When a (10-10) slab of Y3PtZn3Si2 (roughly 12 angstroms thick, using the ordered phase's crystallographic axes) is calculated with AM05, the work function is 2.6 eV.

When SrGaSb (110) (space group Pnma) (thickness t = 8.3 Å) is calculated with DFT-r2SCAN, the work function is 3.4 eV.

We ran DFT-HSE06 on Co5Cu (11-20) (space group P-6m2) (thickness t = 7.4 Å) (remark: doubtful: the run may have ended in a false, metastable or unconverged electronic or spin state) and found that its work function is 4.3 eV.

When Hf2As (10-10) (space group P-62m) (thickness t = 12.5 Å) is calculated with TASK, the work function is 3.6 eV.